Computed values

| Crystal | Symmetry | System | Theory | Mean NN distance [Å] | Shortest Se–neighbor distance in the first coordination shell [Å] | Longest Se–X distance (X = first-shell neighbor) [Å] |
|---|---|---|---|---|---|---|
| Cd6 S3 Se2 Te1 | Cm | -1.5% uniaxial strain along [001], other dimensions held | DFT (PBEsol) | 2.557 | 2.601 | 2.640 |